Computed values

When polar orthorhombic (Pca21) Hf0.5Zr0.5O2 with Al on 6.25% of the cation sites and H on 3.12% of the anion sites (stress-free, one quasi-random Hf15Zr15Al2O62H2 cell) is calculated with r2SCAN+rVV10, the density ρ is 7.972 g/cm^3 and the effective polar vibrational mode frequency is 311 cm⁻¹. When the etch step (*Ge)2(*GeI)GeI + I(g) → (*Ge)2GeI2 + *GeI• (I• breaking the Ge-Ge dimer bond) on (2×1)-reconstructed Ge(100) carrying one I on every dimer atom (A = 1.28 nm² per surface cell) is calculated with HSE06-D3(BJ)//r2SCAN+rVV10 with a ωB97M-V cluster correction (remark: r2SCAN+rVV10 missed its lab check on barriers; a barrierless path may exist; its electronic state is in doubt; semilocal DFT tends to lower or remove radicals' barriers), the reaction barrier with respect to the adsorbed reactant is 1.40 eV and the effective barrier, defined as the largest rise from any state to a later state is 1.40 eV. We ran ωB97M-V/C-PCM//B3LYP-D4 on cleavage of Hf–O in Hf(OH)$_3$–OZr(OH)$_3$ by H$_2$O$_2$ (aq., O–O intact), doped or mixed HfO$_2$ cluster model (extra explicit waters: 3, etchant: 1 M, path: new group binds to the metal first) (remark: this method missed its lab check; in ωB97M-V/SMD it lies below a neighboring minimum, so is no barrier from that side; includes the metal's uptake of water; the metal may hold too few waters; forms with a further bridge, which can be much lower, were left out) and found that its Gibbs free energy change at 25 °C from the isolated reactants to the third transition state (transfer of hydrogen) is -159.8 kJ/mol. We ran r2SCAN+rVV10 on Sn/W(100) (single adatom) (remark: this method missed its lab check on metal adatoms; the program warned about an electronic state; the slab's magnetism may be an artefact) and found that its adsorption energy referenced to the isolated gas-phase atom (negative if bound) is -5.573 eV. We ran rev-vdW-DF2 on r2SCAN+rVV10 geometries on the reaction Si-C + H2S → Si-SH + H-C of one molecule with one Si-C bond in amorphous Si$_{40}$C$_{44}$H$_{60}$ (SiC:H, [H] = 42 at.%) (at a representative 1.86 Å Si–C bond, with the attacked Si coordinated by 1 H and 3 C, and the leaving C by 4 Si at 95°, 104° and 109° to that bond) (remark: barely checked against measurements; the glass is a bond-switching model; probably about 0.2 eV too low, to judge by coupled cluster on molecules) and found that its transition state energy E$_{TS}$ (referenced to the free gas and pristine glass) is 3.16 eV and its barrier height from the molecule's lowest-energy configuration adjacent to the bond is 2.63 eV. When the reaction Ni(acac)2(g) + 3 O2(g) → Ni(s) + 10 CO(g) + 7 H2(g) (acac: acetylacetonate) is calculated with r2SCAN+rVV10//rev-vdW-DF2 (remark: this method missed its lab check, putting depositions too far uphill), the reaction energy without zero-point or thermal corrections is 3.39 eV, the Gibbs reaction energy at 200 °C, all gases at 1 bar each is -7.45 eV, the Gibbs reaction energy at 300 °C, all gases at 1 bar each is -9.30 eV and the Gibbs reaction energy at 400 °C, all gases at 1 bar each is -11.17 eV. When the reaction AlCl3* → AlCl2* + Cl* on Al-terminated θ-CuAl2(001) precovered with 3.8 (Cp) per nm² (lateral cell area: 1.83 nm²) is calculated with r2SCAN+rVV10//rev-vdW-DF2 (remark: the same calculation in rev-vdW-DF2 missed its lab check on clean surfaces' barriers; the surface itself rearranges; the layer rearranges into a higher form than its reference, and a lower one may exist; the search may have missed a lower arrangement of the layer; only an estimate, as no saddle converged), the activation energy from the adsorbed reactant is 1.50 eV. When ZrO$_2$ with the monoclinic P21/c structure, Nd acceptors on 6.25% of the cation sublattice, O-site vacancies (1.56%) providing charge compensation (0% biaxial strain relative to the polar phase's (111) plane, lowest-energy orientation for this phase, one Zr$_{30}$Nd$_2$O$_{63}$ SQS cell) is calculated with LDA (remark: not checked against measurements), the total energy difference with respect to the Pca2_1 ferroelectric film is 59.1 meV per formula unit. When a Ga atom (bonded to 4 O; 3.85 Å from the defect) at interstitial H (charge +1; as a hydroxyl; nearest metals Zn at 2.4 Å, Zn at 2.4 Å, Zn at 2.5 Å, Zn at 2.5 Å and Zn at 2.7 Å) in amorphous GaZnO_x (Ga/Zn = 1/5) is calculated with r²SCAN (remark: such values missed their lab check; a learned potential made the glass; the sign means little, as η is near 1), the nuclear quadrupole coupling constant C_Q of ⁷¹Ga is 12.3 MHz and the asymmetry parameter η of the electric field gradient tensor is 1. We ran r2SCAN+rVV10 on a shorted capacitor of polar (Pca21) Hf0.5Zr0.5O2 (001) between W(110) electrodes (8 cation planes thick, ordered alloy, bcc W strained to fit the film, abrupt single-domain model, polarization counted from cubic fluorite, polarized from bottom to top, with one added H atom between cation planes 3 and 4 from the bottom, one per 79 Å², neutral cell) (remark: not checked against measurements) and found that its relaxed nearest-neighbor H–O distance for the added H is 0.97 Å and its relaxed nearest-neighbor H–Hf distance for the added H is 2.40 Å. We ran rev-vdW-DF2 on detachment of the CCHCHCHCH ring from Mo(cyclo[CCHCHCHCH])(CO)2(NO)* on Mo(321), with the ring and Mo(CO)2(NO) both remaining adsorbed and found that its TS Mo···C distance (bond cleavage) is 3.29 Å, its imaginary frequency of the transition state (magnitude, rigid slab) is 70 cm⁻¹, its q$_{Bader}$(ads) at the TS is -3.56 e and its ZPE correction to the forward barrier is -0.01 eV. We ran r²SCAN on threefold-coordinated Ge atom bonded to two Ge and one O, close to the HfO$_2$/Ge(001) interface (0.4 Å into the Ge from interface 2, the lower (001) face of Ge against HfO2, total charge +1, reaction: Ge-H → bare Ge + H in a nearby bond) (remark: one path at one site in one model; a carrier stays in the bands, so the reacting atoms have another charge; not checked against measurements) and found that its energy difference between final and initial states, E$_f$ − E$_i$ is 1.14 eV. We ran r2SCAN-D4/SMD//B3LYP-D4 with no outer waters and a literature proton hydration energy on the loss of H⁺ and H$_2$O from [Bi(C$_2$H$_7$O$_7$P$_2$)(H$_2$O)$_7$]²⁺ to give [Bi(C$_2$H$_6$O$_7$P$_2$)(H$_2$O)$_6$]⁺ in aqueous solution (ligand, in any protonation state: 1-hydroxyethane-1,1-diphosphonate) (remark: the same calculation in ωB97M-V/SMD missed its lab check; the method's mean absolute error on like measurements is 4.0 log units) and found that its pKa value at 25 °C is -3.5. We ran r²SCAN on substitutional N paired with substitutional Au in Si (elemental silicon) (lowest-energy configuration for each charge state) (remark: the spin is unsure) and found that its P$_{min}$ (q = 0), lowest principal value of the elastic dipole tensor P$_{ij}$ (P > 0 for expansion) is -15.3 eV, its middle principal value of the elastic dipole tensor P$_{ij}$ at q = 0 (positive = expands the crystal) is -15.3 eV and its largest eigenvalue of the defect force-dipole tensor at charge 0 (positive when the defect expands the lattice) is -1.5 eV. When the ligand redistribution TaHBr$_4$(g) + AlH$_3$(g) → TaH$_2$Br$_3$(g) + AlH$_2$Br(g) is calculated with ωB97X-D3(BJ), the Ta-H distance (new bond, first product) is 1.74 Å, the Ta–H Mayer bond order in the first product (new bond) is 0.97, the Hirshfeld charge of Ta in the first product is 0.48 e, the length of the newly formed Al–Br bond in the second product is 2.25 Å, the Mayer bond order between the newly bonded Al and Br atoms in the second product is 1.18 and the Hirshfeld charge at the Al center of the second product is 0.49 e. We ran HSE06 on a Ca substitutional on Y paired with a Ca substitutional on Y in cubic yttrium sesquioxide (Ia$\bar{3}$) (lowest-energy configuration for each charge state) (remark: the pair may not be bound; not checked against measurements) and found that its ε(0/-2) − E$_{VBM}$ at ΔV/V = -1.5% (hydrostatic) is 1.117 eV, its ε(0/-2) − E$_{VBM}$ at ΔV/V = +1.5% (hydrostatic) is 1.125 eV, its ε(0/-2) − E$_{VBM}$ at -2% (001) biaxial strain, lowest-energy orientation is 1.164 eV, its ε(0/-2) − E$_{VBM}$ at +2% (001) biaxial strain, lowest-energy orientation is 1.183 eV, its ε(0/-2) − E$_{VBM}$ for the lowest-energy orientation under [110] uniaxial stress at -1% strain is 1.140 eV and its ε(0/-2) − E$_{VBM}$ for the lowest-energy orientation under [110] uniaxial stress at +1% strain is 1.138 eV. When the PtSSe-on-HfS$_2$ bilayer, AbC CbA stacked, with the PtSSe layer ordered Se-Pt-S upward (anion positions in capital letters, lowest plane first, strained to remove the lattice mismatch) is calculated with rev-vdW-DF2 (remark: not checked against measurements), the potential step ΔV (upper minus lower vacuum) is -544.9 mV. We ran harmonic transition-state theory on optB88-vdW//rev-vdW-DF2 on the dissociation of adsorbed CH$_3$ into adsorbed CH$_2$ and H on Ru(10$\bar{1}$5) with 7.4 preadsorbed CH$_3$ per nm² (lateral cell area: 1.35 nm²) (remark: the same calculation in rev-vdW-DF2 missed its lab check on clean surfaces' barriers) and found that its base-10 logarithm of the forward reaction rate constant in s⁻¹ at 200 °C is 9.2, its base-10 logarithm of the forward reaction rate constant in s⁻¹ at 300 °C is 9.8, its base-10 logarithm of the forward reaction rate constant in s⁻¹ at 400 °C is 10.3 and its log10 of the backward rate constant in site⁻¹ s⁻¹ at 300 °C and unit coverages is 7.8. We ran RPBE//r2SCAN+rVV10 on the reaction In(dmae)2* + F* → In vacancy + InF(dmae)2(g) (dmae = 2-dimethylaminoethoxide) at a top In atom (originally bonded to 3 O and 3 F) on fluorinated (111) facet of bixbyite In$_2$O$_3$ carrying 3.4 F per square nanometre (A = 1.78 nm² per surface cell) (remark: not checked against measurements; a state may be metastable; crowded by its periodic images) and found that its energy cost of releasing the etch product from the surface into the gas phase is 1.71 eV. When Ta in an interstitial position in α-aluminum(III) oxide (charge 0, spin 1/2, about C1 symmetry, nucleus: Ta with 6 O at 2.16 to 2.22 Å and 2 Al at 2.31 Å, part of the defect and with the most spin) is calculated with HSE06 (remark: transition-metal guests' couplings missed their lab check; much of the isotropic part may be the PAW potential's error; the PAW potential made test molecules' isotropic parts too large; the orbital term is left out, and may be large; the isotropic part lacks core polarization; in a test radical the isotropic part was over 25% off the all-electron value), the ¹⁸¹Ta isotropic hyperfine constant a is -289 MHz. We ran PW6B95-D3(BJ)//ωB97X-D3(BJ) on the ligand redistribution TiF$_4$(g) + SnCl$_4$(g) → TiClF$_3$(g) + SnCl$_3$F(g) (remark: not checked against measurements) and found that its enthalpy change of the reaction at 298 K is 57.7 kJ/mol. We ran harmonic transition-state theory on rev-vdW-DF2 on the reaction Cu(CH3)* → Cu* + CH3* on Al/Cu-terminated η2-CuAl(001) (axes b < c < a) (remark: this method missed its lab check on barriers) and found that its base-10 logarithm of the forward reaction rate constant in s⁻¹ at 200 °C is 6.4, its base-10 logarithm of the forward reaction rate constant in s⁻¹ at 300 °C is 7.6, its base-10 logarithm of the forward reaction rate constant in s⁻¹ at 400 °C is 8.4 and its log10 of the backward rate constant in site⁻¹ s⁻¹ at 300 °C and unit coverages is 7.9. When atomic N on Cp-precovered Ir(111) (1.9 Cp/nm²) (lateral cell area: 1.61 nm²) is calculated with optB88-vdW//rev-vdW-DF2 (remark: the same calculation in rev-vdW-DF2 missed its lab check on clean surfaces; the layer has a lower arrangement that the search missed; the clean surface's cell may differ in width), the ΔE$_{ads}$ relative to the clean surface (positive = weaker adsorption) is 0.05 eV. We ran RPBE on r2SCAN geometries on Al_i in amorphous Ta$_2$N (initial guess: largest voids, structure relaxed, mean across sites) (remark: not checked against measurements; a learned potential made the glass; the glass settled further at some sites; an estimate, as the glass settled further at some sites) and found that its E$_{sol}$ (ref. bulk Al) is 0.28 eV. We ran LDA on polar Pca2₁ ZrO$_2$ containing La on 6.25% of cation sites together with compensating O-site vacancies on 1.56% of O sites (ε = -1% (biaxial), (111) film, Zr$_{30}$La$_2$O$_{63}$ SQS supercell, uniform P reversal, spacer and polar layers trading places) (remark: the same calculation in r2SCAN+rVV10 missed its lab check; real films switch at far lower fields) and found that its theoretical intrinsic coercivity from the steepest slope of the polarization-reversal path, forward is 5.4 MV/cm and its intrinsic coercive field from max. dE/dP along the path, backward switching is 3.0 MV/cm. We ran r²SCAN on an O atom (bonded to 3 In and 1 Ga; 3.95 Å from the defect) at interstitial H (charge +1; as a hydroxyl; nearest metals Zn at 2.5 Å, In at 2.8 Å, In at 2.9 Å, In at 3.0 Å and In at 3.0 Å) in amorphous multicomponent oxide with In, Ga and Zn cations in a mole ratio of 10:1:1 (remark: not checked against measurements; a learned potential made the glass; the structure isn't a minimum in HSE06; includes a lasting rearrangement of the glass; without the cell's charged background, about 0.2 eV higher per unit of positive charge; with the core hole its sign may differ) and found that its O 1s XPS binding energy shift (initial-state approximation) referenced to the mean of all O sites in the defect-free film is 0.17 eV and its defect-induced initial-state shift in the O 1s binding energy of the same atom is -0.36 eV. When a Ga atom (bonded to 4 O; 2.70 Å from the defect) at an O vacancy holding two H (charge 0; as two H on metals; the missing O was bonded to 2 In and 1 Ga; nearest metals Ga at 1.7 Å, In at 2.2 Å, In at 2.2 Å, In at 3.6 Å and Ga at 3.7 Å) in amorphous InGaO_x (In/Ga = 1/1) is calculated with LAK on r2SCAN geometries (remark: such values missed their lab check; a learned potential made the glass), the nuclear quadrupole coupling constant C_Q of ⁷¹Ga is -18.4 MHz. We ran TASK on r2SCAN geometries on beryllium-doped InAlP$_2$ (P-4m2) containing 6.8×10²⁰ cm⁻³ of substitutional Be_In (6.25% of that sublattice) (non-SOC calculation, ordered alloy host at its undoped r2SCAN lattice constants, periodic neutral impurity array) (remark: not checked against measurements) and found that its E$_V$ − E$_F$ (undoped host with the same number of holes in jellium) is 0.218 eV. We ran HSE06 on a single F adatom on a free-standing 2H-WS$_2$ monolayer biaxially strained by −2% (compressive) and found that its highest thermodynamically stable charge state is 1 e and its minimum stable charge state is -1 e. We ran HSE06 on a Hf substitutional on Al in AlN (aluminium nitride) (charge -1, spin 1, about Cs symmetry, nucleus: N with 4 Al at 1.84 to 1.91 Å, 3.53 Å from the atom with the most spin) (remark: the ground state is unsure) and found that its isotropic hyperfine parameter A$_{iso}$ of ¹⁴N is 26.6 MHz, its ¹⁴N dipolar HFCC A$_{dip}$ (A∥ = A$_{iso}$ + 2A_dip) is 1.64 MHz, its ¹⁴N quadrupole coupling constant e²qQ/h is -0.38 MHz, its η$_Q$ is 0.06, its Voronoi atomic spin population ρ is 0.104 electrons and its integrated s spin density inside the atomic PAW sphere is 0.017 electrons. When a freestanding HfO$_2$ membrane with (001) faces and 6 cation layers, derived from the antipolar orthorhombic Pbca polymorph (a × b × c = 10.0 × 5.2 × 5.0 Å for indexing, unterminated, 1 Si_Hf in a 52 Å² surface cell, dopants in the central cation layers) is calculated with PBEsol on r2SCAN+rVV10 geometries (remark: not checked against measurements), the solution energy with α-cristobalite consumed and monoclinic HfO$_2$ released is 2.004 eV per Si and the absolute difference in vacuum-level step between the doped and undoped films is 0.08 eV. When the etch step (*O)3Si(NH2) + HCl(g) → (*O)3SiCl + NH3(g) (HCl replacing NH2) on α-cristobalite SiO2(101) with 4.9 NH2 per nm² (1.63 nm² cell) is calculated with HSE06-D3(BJ)//r2SCAN+rVV10 with a ωB97M-V cluster correction (remark: not checked against measurements; the surface is metastable, as it has a lower form), the E(separated products) − E(separated reactants) is -0.23 eV, the E(adsorbed products) − E(separated reactants) is -0.55 eV and the desorption energy of the gas-phase product is 0.32 eV.